Computed values

1. Hf on Zn's site with added H near the interface of amorphous Al2O3 on amorphous InGaZn4O7, 2.3 Å into the amorphous InGaZn4O7 from interface 1: HSE06 hybrid DFT (remark: one site in one model; shallow levels aren't counted) thermodynamically stable charge state with EF at the valence band maximum of amorphous InGaZn4O7 3 e, stable charge state at the CBM of amorphous InGaZn4O7 1 e
2. H-decorated O vacancy near the interface of amorphous HfO2 on amorphous InGaZn4O7, in the amorphous InGaZn4O7, 2.7 Å away from interface 1: TASK (remark: one site in one model; shallow levels aren't counted; the passivant doesn't stay bonded at the defect; includes a wider rearrangement of the stack) thermodynamically stable charge state with EF at the valence band maximum of amorphous InGaZn4O7 3 e, stable charge state at the CBM of amorphous InGaZn4O7 1 e